Compound & Symmetry & System & Method & Remark & Result \\
\hline
HfZrO4 & Pc & interstitial O next to interstitial O, polar orthorhombic phase, Hf and Zr in alternate (001) planes, charge -1, spin 1/2, about C1 symmetry, nucleus: Hf with 8 O at 2.03 to 2.31 Å, 4.31 Å from the atom with the most spin & DD-PBE0 on HSE06 geometries & this charge is never the stable one & net spin within the atom's Voronoi cell 0.017 electrons \\
decomposition of adsorbed cyclo[C(CH$_2$CH$_3$)(SiCl$_2$)CHCHCHCH] to surface-bound ethylcyclopentadienyl and SiCl$_2$ on the ruthenium/silicon-terminated (110) face of CsCl-structured RuSi & - & - & harmonic transition-state theory on rev-vdW-DF2 & this method missed its lab check on barriers & log10 of the forward rate coefficient in s⁻¹ at 200 °C 2.5; log10 of the forward rate coefficient in s⁻¹ at 300 °C 4.5; log10 of the forward rate coefficient in s⁻¹ at 400 °C 6.0; log10 of the backward rate constant in site⁻¹ s⁻¹ at 300 °C and unit coverages 3.4 \\